Calculated properties

When SiBr4 (P21/c) is calculated with r2SCAN+rVV10, the reciprocal of the direction-averaged inverse hole effective mass is 2.499 m0.

When cubic dimagnesium titanate (Fd-3m, No. 227) (constrained to the Mg2SiO4 lattice) is calculated with MS2, the reciprocal of the direction-averaged inverse hole effective mass is 1.849 m0.